Simulation summary

Compound; Symmetry; Case; Theory; Remark; Result
monoclinic SrY2Te4; P2/m; v_Y[0] defect (site 1 of 2), 28-site supercell; mBEEF; -; "calculated widest gap in the density of states around EF 0.541 eV; calculated occupied-unoccupied gap 0.000 eV"
monoclinic SrTeF6; C2/m; -; HSE; -; calculated bandgap 5.68 eV
(001)-oriented tetragonal Co8In surface; I4/mmm; d_slab = 7.1 Å; r²SCAN; -; magnetization M 1.60 μB/atom
orthorhombic Cu2SiSeTe2; Cmc2_1; -; WC; -; directionally averaged hole effective mass (harmonic mean) 0.502 m_e
Au3Ag2BiIn2; Fmmm; -; GGA-PBEsol; -; volume per atom 19.8 Å³/atom
Fe3Ga2SiGe3; Cmcm; -; optPBE-vdW; doubtful: it includes the strain energy of another functional's geometry; E_form -0.05 eV/atom
TiPd4Ni3Ge4; P-42m; (001) surface, 12.8 Å film; HISS; -; "electronic DOS in a window of about ±0.2 eV centered on the Fermi energy 0.303 states/eV per atom; spin polarisation of the electronic states near the Fermi level -20.74 %; maximum site-projected spin moment 0.991 μ_B"
rhombohedral Ni3InSnS2; R-3m; Sn_In[0] defect, 28-site supercell; r²SCAN; -; electronic DOS in a window of about ±0.4 eV centered on the Fermi energy 0.455 states/eV per atom
tetragonal Hf5MoRu4; P4/mmm; -; r²SCAN; -; "a 3.234 Å; length of lattice vector c 16.37 Å; crystal density 13.51 g/cm³; average nearest-neighbor distance 2.800 Å; shortest nearest-neighbor distance 2.776 Å"
orthorhombic ordered Hf0.5Ti0.5GeO4; Pmmm; S_O defect (next to 1 Ge and 2 Ti), S doping level: 12.5%; HSE12+SOC; -; "calculated widest gap in the density of states around EF 1.159 eV; calculated occupied-unoccupied gap 1.159 eV"
tetragonal Ti3Fe2Al; P4/mmm; -; GGA-PBEsol; -; electronic DOS in a window of about ±0.4 eV centered on the Fermi energy 0.801 states/eV per atom
tetragonal HfMoSb; I4/mmm; Mo_Hf[0] defect, supercell size: 30 atoms, reference: pure elements; r2SCAN-L; doubtful: it includes the strain energy of another functional's geometry; E_f 1.98 eV